Simulation summary

According to RPBE, a nanosheet of InGa5Te5Se (+2.25% in-plane biaxial strain) (remark: doubtful) has an electron affinity (EA) of 4.06 eV.
At the WC level, Fe5Pt2Ni3 (space group P4/mmm) (+1% biaxial strain in the (001) plane) shows a net magnetization of 1.62 μB per atom.